Calculated properties

crystal	case	method	remark	optical (vertical) defect level for charge -1 → -2, referenced to the valence band edge of Si0.75Ge0.25 [eV]	Franck-Condon relaxation energy in charge state -2 after the vertical transition from -1 [eV]	optical (vertical) defect level for charge -2 → -1, referenced to the valence band edge of Si0.75Ge0.25 [eV]	Franck-Condon relaxation energy in charge state -1 after the vertical transition from -2 [eV]	mass-weighted distortion ΔQ (-1/-2) [amu^½ Å]
Ni on Si's site near the interface of pseudomorphic Si0.75Ge0.25 on Si(001)	2.1 Å into the Si0.75Ge0.25 from interface 1, at a site bonded to 4 Si	DFT-HSE06	one site in one model	0.90	0.12	0.66	0.13	1.7